Task: estimate the DD-RSH-CAM result for a substitutional Au impurity at the Si site in alpha-trisilicon tetranitride (Wyckoff 6c, CN = 4 (N), d_avg = 1.74 Å).
Answer: distance from the Au atom to its nearest neighbour, N (charge -2) 2.03 Å, displacement of the Au atom from the lattice site (charge -2) 0.34 Å, distance from the Au atom to its nearest neighbour, N (charge -3) 2.04 Å and displacement of the Au atom from the lattice site (charge -3) 0.82 Å